Task: estimate the r2SCAN result for Bi4SiS4 (Cc).
Answer: d_avg (Bi site to first-shell neighbours) 3.247 Å

Q: What does r2SCAN give for the Zr-Pd-Ni-Bi compound Zr3PdNi3Bi4 (Pm)?
A: The d_avg (Bi site to first-shell neighbours) is 2.927 Å.